{"formula": "Zn at the Σ5 (001) twist grain boundary in fcc Cu", "case": "substituting on the most compressed Cu site, one solute atom per 0.64 nm²", "xc": "r2SCAN", "remark": "this method missed its lab check", "E_seg vs. substitutional solute in bulk Cu (E_seg < 0: segregation favored) [eV]": 0.02}